r²SCAN gives LuVS4 in C2/c (in the LuNbS4 lattice) (remark: doubtful: the gap is so narrow that the bands may be crossed or inverted) a calculated electronic band gap of 0.1 eV.

HISS predicts that zinc-blende CdS ([001] axis strained uniaxially by +2%) has a calculated electronic band gap of 2.5 eV. In experiments on unstrained CdS (cubic, F-43m), the band gap is 2.5 eV (298 K).

DD-r2SCANH gives chalcopyrite ZnSiP2 ((100)-plane biaxial strain: +1%) a calculated electronic band gap of 2.1 eV. When unstrained ZnSiP2 (chalcopyrite, I-42d) is measured, the band gap is 2.1 eV.

HSE06 predicts that Cs3KSe2 in P-4m2 (in the Cs3KS2 lattice) has a calculated electronic band gap of 2.7 eV.

SCAN gives Mo2PtNi in Pmmm a calculated electronic band gap of 0.0 eV.

HSE06+D3(BJ) gives Pt4S3Se5 in P3m1 ((0001)-plane biaxial strain: +3%) a calculated electronic band gap of 0.0 eV.

HISS predicts that Al3Ga2Sb2As3 in Cm ((001)-plane biaxial strain: +1%, cell clamped out of plane) has a calculated electronic band gap of 1.7 eV.

rev-vdW-DF2 predicts that Zn5S4Te in R3m (remark: doubtful: the gap is so narrow that the bands may be crossed or inverted) has a calculated electronic band gap of 0.1 eV.

DD-PBE0 gives MgZn2Se3 in Pmn2_1 (in the MgZn2S3 lattice) a calculated electronic band gap of 3.5 eV.

WC predicts that α-MgH2 in P4_2/mnm (pressurized to 3 GPa) has a calculated electronic band gap of 3.6 eV.

rev-vdW-DF2 predicts that Ag2ZnSiSSe3 in Cm (-0.8% biaxial strain in the (100) plane) has a calculated electronic band gap of 0.4 eV.

HSE06+D3(BJ) predicts that AsBi5 in Cm has a calculated electronic band gap of 0.0 eV.

HSE06 predicts that 3C-SiC (+2.25% [110]/[001] shear strain) has a calculated electronic band gap of 2.2 eV. When unstrained SiC (β, sphalerite, F-43m) is measured, the band gap is 2.3 eV (298 K).

HSE06 predicts that Cd2Cu in P4/mmm has a calculated electronic band gap of 0.0 eV.

HSE06 predicts that MgNiAgIn in F-43m has a calculated electronic band gap of 0.0 eV.

HSE06 gives Y2AlInO6 in Cm a calculated electronic band gap of 4.4 eV.

HSE06 predicts that MgCdZnS3 in R3m ([11-20] axis strained uniaxially by -2%) has a calculated electronic band gap of 2.8 eV.

rVV10 gives MgSnO3 in P2_1/m ((001)-plane biaxial strain: -3%) a calculated electronic band gap of 1.2 eV. Measurements on MgSnO3 (phase not stated) find an optical gap of 3.38 eV (film, direct allowed, spray-deposited from 1:1 Mg:Sn solution, annealed at 500 C, Tauc plot).

HSE06 gives Sr2Pt2GaGe in P4mm a calculated electronic band gap of 0.0 eV.

HSE06 gives Zr2TiS5Se in Cm a calculated electronic band gap of 1.2 eV.

DSH predicts that CsKS in P4/nmm has a calculated electronic band gap of 4.4 eV.

HSE06 gives In3Al3As3N2Sb in Cm a calculated electronic band gap of 0.0 eV.

LDA predicts that Ca2SeTe in P-6m2 has a calculated electronic band gap of 1.9 eV.

r²SCAN gives KNaTl2I4 in P2/m ([100] axis strained uniaxially by +1.5%) a calculated electronic band gap of 3.2 eV.